PBEsol+SOC gives CrCoPt2 (I4/mmm) (remark: not the ground state) an average DOS within approximately ±0.2 eV of the Fermi level of 1.229 states/eV per atom, a largest atomic spin magnetic moment of 1.836 μB and a largest magnitude of the atomic orbital moment μ$_L$ of 0.078 μB.